First-principles data

| crystal | case | functional | remark | result |
|---|---|---|---|---|
| hydroxylated (1̄11) face of monoclinic-phase HfO₂ with singly coordinated OH at 2.3 nm⁻² and bridging OH at 2.3 nm⁻² | band of the Mo-O stretch of O bonded to two Hf and Mo (mixed with the symmetric Hf-O stretch of O bonded to two Hf and Mo; one mode per cell) at the reacting site before the step O-MoF5* + H2O → O-MoF4(OH)* + HF (earlier: MoF6 binds at O-H and loses F as HF), 1.3 nm² cell | rev-vdW-DF2 | other bonds also changed, which the equation doesn't show | average length of the stretching bonds 1.930 Å |
| MoF₆* dissociation into MoF₅* and F* on Si-terminated Mo₃Si(110) with 17.7 preadsorbed Mo atoms per nm² | 1.35 nm² cell | harmonic transition-state theory on r²SCAN+rVV10//rev-vdW-DF2 | the same calculation in rev-vdW-DF2 missed its lab check on clean surfaces' barriers; no saddle, as the path falls straight to the products; may be too fast, as any rise to the separated fragments isn't counted | reactive sticking coefficient at 300 °C (log10) 0.0 |
| the reaction Ti(N(CH3)2)2Cl2* → Ti(N(CH3)2)Cl2* + N(CH3)2* on Si-terminated C54-TiSi2(111) precovered with 8.8 Cl per nm² | 1.36 nm² cell | harmonic transition-state theory on optB88-vdW//rev-vdW-DF2 | the same calculation in rev-vdW-DF2 missed its lab check on clean surfaces' barriers; the surface itself rearranges; the layer rearranges into a lower form than its reference; counts from the reactant's rearranged layer; the top may be too high, as its layer is in a higher form than the reactant's; the search may have missed a lower arrangement of the layer; may include a further rebuilding of the surface; DFT didn't follow the whole path; may be too fast, as any rise to the separated fragments isn't counted | log10 kf(200 °C) in s⁻¹ -34.1; log10 kf(300 °C) in s⁻¹ -26.7; log10 kf(400 °C) in s⁻¹ -21.6 |
| amorphous In-Ga-O with In:Ga = 1:1 | Ga atom (bonded to 4 O at 1.86 to 1.89 Å) (the higher in coupling of 2 such), defect-free, quenched sample 5 | LAK on r²SCAN geometries | such values missed their lab check; a learned potential made the glass | C_Q(⁷¹Ga) -11.0 MHz |